At the r2SCAN+rVV10 level, wurtzite GaN with Zn on 8.33% of the cation sites and Sn on 8.33% of the cation sites (stress-free, one quasi-random Ga40Zn4Sn4N48 cell, uniform polarization reversal through the layered hexagonal structure) (remark: this method missed its lab check; real films switch at far lower fields) shows an intrinsic coercive field from the path's steepest slope (forward) of 34.8 MV/cm and an intrinsic coercive field from the path's steepest slope (backward) of 34.2 MV/cm.

At the r2SCAN+rVV10 level, orthorhombic Pca2₁ ZrO2 ((101) film, +3% biaxial strain, homogeneous switching via Pbcm with O crossing the cation planes) (remark: this method missed its lab check; real films switch at far lower fields) shows an intrinsic coercive field from the path's steepest slope (forward) of 16.4 MV/cm and an intrinsic coercive field from the path's steepest slope (backward) of 16.5 MV/cm.

According to LDA, Hf0.25Zr0.75O2 (polar orthorhombic Pca2₁) doped with Ca on 3.12% of the cation sublattice and charge-balanced by vacancies on 1.56% of O sites (zero pressure, single Zr24Hf7CaO63 SQS realization, uniform (no nucleation or domain walls) switching through the tetragonal phase) (remark: the same calculation in r2SCAN+rVV10 missed its lab check; real films switch at far lower fields) has an intrinsic coercive field from the path's steepest slope (forward) of 8.5 MV/cm and an intrinsic coercive field from the path's steepest slope (backward) of 6.6 MV/cm.

At the r2SCAN+rVV10 level, polar orthorhombic (Pca21) Hf0.5Zr0.5O2 with Sr on 3.12% of the cation sites and Ta on 6.25% of the cation sites (stress-free, one quasi-random Zr15Hf14Ta2SrO64 cell, uniform polarization reversal with the polar and spacer layers swapping roles) (remark: this method missed its lab check; real films switch at far lower fields) shows an intrinsic coercive field from the path's steepest slope (forward) of 12.8 MV/cm and an intrinsic coercive field from the path's steepest slope (backward) of 12.8 MV/cm.

At the GGA-PBEsol level, wurtzite AlN with Zr on 6.25% of the cation sites and compensating vacancies on 2.08% of the cation sites ((0001) film at 0% biaxial strain, one quasi-random Al44Zr3N48 cell, uniform polarization reversal through the layered hexagonal structure) (remark: the same calculation in r2SCAN+rVV10 missed its lab check; real films switch at far lower fields) shows an intrinsic coercive field from the path's steepest slope (forward) of 27.7 MV/cm and an intrinsic coercive field from the path's steepest slope (backward) of 27.7 MV/cm.

At the r2SCAN+rVV10 level, polar orthorhombic (Pca21) HfO2 with Ca on 6.25% of the cation sites and Ta on 12.5% of the cation sites (fully relaxed at zero stress, one Hf26Ta4Ca2O64 special quasirandom structure, uniform switching path that exchanges the polar and spacer layers) (remark: this method missed its lab check; real films switch at far lower fields) shows an intrinsic coercive field from the path's steepest slope (forward) of 11.4 MV/cm and an intrinsic coercive field from the path's steepest slope (backward) of 11.4 MV/cm.

At the LDA level, wurtzite Al0.75Sc0.25N co-doped with Mg (4.17% of cation sites) and Zr (4.17% of cation sites) (zero stress, single Al32Sc12Zr2Mg2N48 SQS, homogeneous polarization switching via the nonpolar h-BN-like phase) (remark: the same calculation in r2SCAN+rVV10 missed its lab check; real films switch at far lower fields) shows an intrinsic coercive field from the path's steepest slope (forward) of 9.0 MV/cm and an intrinsic coercive field from the path's steepest slope (backward) of 8.1 MV/cm.

At the LDA level, polar orthorhombic (Pca21) HfO2 with Mg on 6.25% of the cation sites and Nb on 12.5% of the cation sites (zero external stress, single Hf26Nb4Mg2O64 SQS cell, concerted ferroelectric switching by O migration across the cation layers via Pbcm) (remark: the same calculation in r2SCAN+rVV10 missed its lab check; real films switch at far lower fields) shows an intrinsic coercive field from the path's steepest slope (forward) of 17.2 MV/cm and an intrinsic coercive field from the path's steepest slope (backward) of 17.9 MV/cm.

At the GGA-PBEsol level, wurtzite ZnO doped with 25% Be on the cation sites (biaxially strained (-1%) (0001) film, single Zn36Be12O48 SQS, coherent polarization reversal through the layered hexagonal phase) (remark: the same calculation in r2SCAN+rVV10 missed its lab check; real films switch at far lower fields) shows an intrinsic coercive field from the path's steepest slope (forward) of 33.8 MV/cm and an intrinsic coercive field from the path's steepest slope (backward) of 35.0 MV/cm.

According to r2SCAN+rVV10, wurtzite AlN co-doped with Li (4.17% of cation sites) and Ta (4.17% of cation sites) (zero stress, single Al44Li2Ta2N48 SQS, homogeneous polarization switching via the nonpolar h-BN-like phase) (remark: this method missed its lab check; real films switch at far lower fields) has an intrinsic coercive field from the path's steepest slope (forward) of 22.8 MV/cm and an intrinsic coercive field from the path's steepest slope (backward) of 21.5 MV/cm.

According to LDA, wurtzite GaN with Ca on 16.7% of the cation sites and Hf on 16.7% of the cation sites ((0001) film at -2% biaxial strain, one quasi-random Ga32Ca8Hf8N48 cell, uniform polarization reversal through the layered hexagonal structure) (remark: the same calculation in r2SCAN+rVV10 missed its lab check; real films switch at far lower fields) has an intrinsic coercive field from the path's steepest slope (forward) of 31.4 MV/cm and an intrinsic coercive field from the path's steepest slope (backward) of 36.8 MV/cm.

According to r2SCAN+rVV10, ZrO2 (polar orthorhombic Pca2₁) doped with Er on 6.25% of the cation sublattice and charge-balanced by vacancies on 1.56% of O sites ((001) layer under equibiaxial strain of +2%, one Zr30Er2O63 special quasi-random cell, domain-wall-free switching with interchange of spacer and polar sublayers) (remark: this method missed its lab check; the path passes a structure below both polar states; probably an upper bound; real films switch at far lower fields) has an intrinsic coercive field from the path's steepest slope (forward) of 24.0 MV/cm and an intrinsic coercive field from the path's steepest slope (backward) of 22.8 MV/cm.

At the LDA level, Hf0.5Zr0.5O2 (polar orthorhombic Pca2₁) doped with Sr on 3.12% of the cation sublattice and charge-balanced by vacancies on 1.56% of O sites ((001)-oriented film at -1% epitaxial strain, biaxial, one Zr16Hf15SrO63 special quasirandom structure, uniform switching through the t-phase) (remark: the same calculation in r2SCAN+rVV10 missed its lab check; real films switch at far lower fields) shows an intrinsic coercive field from the path's steepest slope (forward) of 9.8 MV/cm and an intrinsic coercive field from the path's steepest slope (backward) of 6.1 MV/cm.